Measurements on V2O3 (monoclinic) find an ordered moment of 1.2 μB (for V, low-temperature phase). When V2O3 [P-1] is calculated with hybrid DFT (HSE06), the sizes of the largest moments within atomic spheres (V) is 1.45 μB.
When CaZnPb [P63mc] is calculated with DFT (r2SCAN), the quadrupole coupling size (Zn) is 6.99 MHz, the highest NQR line (Zn) is 2.10 MHz, the field gradient Vzz (Pb) is 8.47 ×10²¹ V/m² and the field gradient's asymmetry (Pb) is 0.00.
We ran r²SCAN + spin-orbit coupling on CuBS₂ [I4̄2d] and found that its valence spin splitting is 0.00 meV and its conduction spin splitting is 0.00 meV.
When LaIrZn [Pnma] is calculated with DFT (r2SCAN), the mean interband ε2 from 800 to 2500 nm is 37.
When Sr₂SiSe₄ [Pnma] is calculated with r²SCAN+rVV10, the field gradient Vzz (Si) is -0.38 ×10²¹ V/m² and the field gradient's asymmetry (Si) is 0.35.
We ran r²SCAN+rVV10 on CsUO3Br [P21/m] and found that its field gradient Vzz (Cs) is -6.25 ×10²¹ V/m², its field gradient's asymmetry (Cs) is 0.16, its quadrupole coupling size (Cs) is 0.518 MHz, its highest NQR line (Cs) is 0.111 MHz, its field gradient Vzz (U) is 59.9 ×10²¹ V/m² and its field gradient's asymmetry (U) is 0.84.
When CoPdSn₄ [R3̄m] is calculated with DFT (r2SCAN), the shear modulus is 35.8 GPa, the Young's modulus is 95.6 GPa, the Poisson ratio is 0.33, the density is 8.47 g/cm³, the hydrostatic bulk modulus is 96.5 GPa and the universal anisotropy index is 0.05.
We ran DFT (r2SCAN) on CsLuP2O7 [P21/c] and found that its r2SCAN gap without the coupling is 5.88 eV.